Computed values

CCSD(T)//ωB97X-D3(BJ) gives the gas-phase ion-pair formation e⁻ + BMe2(StBu) → BMe2⁺ + StBu⁻ + e⁻ (remark: not checked against measurements) a thermochemical threshold Eth(0 K) of 8.53 eV. ωB97M-V/SMD//B3LYP-D4 gives aqueous-phase Si–O bond scission via O-attack of NH2OH on the SiO2 model cluster Si(OSiH3)2F-OSiH3 (explicit solvation by 3 further H2O, 1 mol dm⁻³ etchant, by an associative mechanism) (remark: this method missed its lab check) an E_elec(PC) rel. to isolated reactants of -52.8 kJ mol⁻¹. r2SCAN on HSE06 geometries gives Cr on the Al site in AlN (charge -1, spin 2, about C3v symmetry, nucleus: Al with 4 N at 1.85 to 1.91 Å, 3.08 Å from the atom with the most spin, mean of 3 alike) (remark: the isotropic part lacks core polarization) an isotropic component of the aluminum-27 hyperfine interaction of 2.43 MHz and a ²⁷Al dipolar hyperfine coupling b (A∥ = a_iso + 2b) of 0.65 MHz. LDA on r2SCAN+rVV10 geometries predicts that a ferroelectric Pca2_1 Hf0.5Zr0.5O2(111) film sandwiched between Ru(0001) electrodes under short-circuit conditions (6 cation planes thick, ordered alloy, hcp Ru strained to fit the film, single domain, polarization counted from cubic fluorite, with Ga in place of all the outermost cations and 1/2 O removed for each outermost cation at its top interface, polarized away from the top interface) (remark: not checked against measurements) has an internal electric field along the film normal (positive along the polarization) of -1.3 MV/cm. HSE06 (partly with r2SCAN force constants) + T-matrix and Boltzmann transport predicts that Bi on In's site in bixbyite In2O3 (Ia-3) (C2-symmetric In site, charge +2, no free-carrier scattering) (remark: the same calculation in r2SCAN missed its lab check on dopants that give free carriers; the defect's scattering is probably a little low) has a defect concentration nd that lowers κL by 10% at 300 K of 1.2e+20 per cm³. r2SCAN+rVV10 predicts that the band of the antisymmetric Mo-O stretch of O bonded to Mo and Rh (one mode per cell) at the reacting site after the step MoO2Cl2 → MoO2Cl* + Cl* on bare Rh(111) surface (computational cell 1.0 nm² in area) (remark: not checked against measurements; the product may have lower forms) has an infrared intensity per cell for polarization perpendicular to the surface of 0.0 km/mol. r2SCAN on HSE06 geometries predicts that Zn on the Si site in zincblende SiGe (an ordered alloy, charge 0, spin 1, about C3v symmetry, nucleus: Si with 4 Ge at 2.37 to 2.41 Å, 2.37 Å from the atom with the most spin, mean of 3 alike) (remark: probably depends on the cell's size) has an atomic spin population (Voronoi partitioning) of 0.011 electrons. r²SCAN gives a complex of Si on the B site and Mg on the B site in h-BN (P63/mmc, no. 194) (at the measured lattice, charge 0, atom: Si with 4 N at 1.61 to 2.00 Å, part of the defect) a Si Bader charge q (ground state) of 3.04 e. r²SCAN predicts that an O atom (of a hydroxyl; neighbours Ga at 1.91 Å (which has 5 O), Zn at 2.00 Å (4 O), Zn at 2.10 Å (5 O); H at 1.102 Å; 1.1 Å from the defect) at interstitial H (charge -1; as a hydroxyl; nearest metals Ga at 2.3 Å, Zn at 2.4 Å, In at 2.7 Å, Zn at 2.8 Å and In at 2.9 Å) in amorphous In-Ga-Zn oxide (In:Ga:Zn = 5:1:3) (remark: not checked against measurements; a learned potential made the glass; it may ionize in a larger cell; metals trap two of the electrons, and in HSE06 such forms are almost never as stable as charge +1; includes a lasting rearrangement of the glass; without the cell's charged background, about 0.2 eV higher per unit of positive charge; with the core hole its sign may differ) has a ΔEB(O 1s, initial state) with respect to the pristine-film O average of 0.30 eV and an initial-state O 1s core-level binding energy shift relative to the same atom in the defect-free structure of 0.50 eV. ωB97M-V//r2SCAN+rVV10 gives the ligand transfer F* + SiCl3(CH3) → Cl* + SiFCl2(CH3), which hands Cl to a top Zn atom (originally bonded to 5 F) on ZnF2(110) (1.65 nm² cell) (remark: not checked against measurements) an energy of the most stable bound state found, relative to the separated reactants of -1.79 eV and an energy change from the most tightly bound state found to the separated products of 1.00 eV. ωB97X-D3(BJ) gives the gas-phase protolysis TaH3Cp2 + CH3CH2OH → TaH2(CH3CH2O)Cp2 + H2 a reaction entropy ΔSr (298 K, 1 bar) of -45.0 J/(mol K) and a ΔZPE of reaction of -18.4 kJ mol⁻¹. r²SCAN predicts that a Zn atom (bonded to 4 O; 3.97 Å from the defect) (the higher in shift of 2 such) at an O vacancy (charge 0; the missing O was bonded to 1 Ga and 3 Zn; nearest metals Zn at 1.4 Å, Zn at 1.8 Å, Zn at 1.9 Å, Ga at 3.0 Å and Zn at 3.4 Å) in amorphous gallium-zinc oxide (1:5 Ga:Zn) (remark: not checked against measurements; a learned potential made the glass; includes a lasting rearrangement of the glass; with the core hole its sign may differ) has a ΔEB(Zn 1s, initial state) with respect to the pristine-film Zn average of 0.38 eV and an initial-state Zn 1s core-level binding energy shift relative to the same atom in the defect-free structure of 0.03 eV. rev-vdW-DF2 on r2SCAN+rVV10 geometries predicts that the reaction Si-O + H2 → Si-H + H-O of one molecule with one Si-O bond in MgSiO3 in the amorphous state (at one 1.56 Å bond of the attacked SiO4 unit, selected for low transition-state energy, the leaving O bridging 1 Si and 1 Mg at an angle of 144°) (remark: the same calculation in r2SCAN+rVV10 missed its lab check on reaction energies; a learned potential made the glass; the search is unsure in glasses with a metal; the attacked bond doesn't fully break) has a reaction energy ΔE referenced to the isolated molecule and the bare glass, negative if favorable of 1.20 eV. r2SCAN on HSE06 geometries predicts that Ca on Al's site next to N on O's site in α-Al2O3 (R-3c) (charge -1, spin 1/2, about C1 symmetry, nucleus: Al with 5 O at 1.87 to 1.99 Å and 1 N at 1.90 Å, 1.9 Å from the atom with the most spin) has a ²⁷Al quadrupolar coupling constant of -5.02 MHz and an atomic spin population (Voronoi partitioning) of -0.001 electrons. rev-vdW-DF2 gives SiH4* dissociation into SiH3* and H* on Si-terminated Mo3Si(110) with 8.9 preadsorbed Cl atoms per nm² (slab area 1.35 × 10⁻¹⁴ cm² per cell) (remark: not checked against measurements; the layer rearranges into a higher form than its reference, and a lower one may exist) an energy change of the surface reaction, each species adsorbed on its own of 0.55 eV. scalar-relativistic r2SCAN gives a two-atom system of uncharged Re and Os in free space (positive sign corresponds to δ+ on Os, lowest electronic state obtained) a μ(R = 1 Å) of -0.74 D, a μ(R = 1.1 Å) of -0.64 D, a μ(R = 1.2 Å) of -0.55 D, a μ(R = 1.3 Å) of -0.42 D, a μ(R = 1.4 Å) of -0.35 D and a μ(R = 1.5 Å) of -0.35 D.